First-principles data

HSE06 hybrid DFT predicts that Cl on O's site in amorphous InGaZnO4 (cooled at 3 K/ps) (at an O site originally bonded to Ga at 1.89 Å, Ga at 1.89 Å, Ga at 1.92 Å) (remark: a learned potential made the glass; not checked against measurements; one site in one model; includes a lasting rearrangement of the glass) has a transition level (+1/−1) below Ec of -0.79 eV.